Calculated properties

crystal & space group & functional & remark & bulk modulus [GPa] \\
\hline
PuSn$_3$ & Pm-3m, No. 221 & MACE-MPA-0 (machine-learned potential) & not the ground state & 76 \\
Rh$_7$Ag & Fm-3m, No. 225 & DFT-PBEsol & - & 266 \\
Ba$_2$TiSnS$_6$ & P4mm, No. 99 & SevenNet-0 (machine-learned potential) & doubtful: it relaxed to a cell whose proportions differ from the given one's by over 8% & 38 \\
LiLa$_2$AuO$_2$Se$_2$ & P-4m2, No. 115 & DFT-PBEsol & - & 75 \\
Sc$_2$Te$_2$Se & Immm, No. 71 & DFT-PBEsol & - & 44 \\
Al$_6$N$_5$As & R3, No. 146 & DFT-PBEsol & - & 161 \\
Ti2NbSiGe5 & C2 & PET-OMAD-S (machine-learned potential) & - & 131 \\
Zn$_2$Sn$_2$AsP$_2$Sb & P1, No. 1 & PET-MAD-S 1.6 (machine-learned potential) & - & 59 \\